First-principles data

According to r²SCAN + T-matrix, substitutional Sn on the C site in 4H-SiC in P63mc (4H, hexagonal C site, charge state +1, 1 unpaired electron) (remark: not checked against measurements; the defect's scattering is probably a little low; a weak resonance can come from the cell's size; leaves out scattering by the defect's spin or reorientation; rough, as its electronic state depends on the k-points) has a resonant phonon-scattering frequency of 3.6 THz.